When MoO2Cl2 adsorbed on a full inhibitor layer of methanesulfonic acid (bound by MeSO3H → CH3SO3* + ½ H2; 5.6 per nm²), less one molecule per cell, on clean TiN(100) surface (1.78 nm² cell) is calculated with optB88-vdW//r2SCAN+rVV10 (remark: not checked against measurements; its electronic state is in doubt), the adsorption energy for molecular (undissociated) adsorption, negative if favorable is -1.53 eV.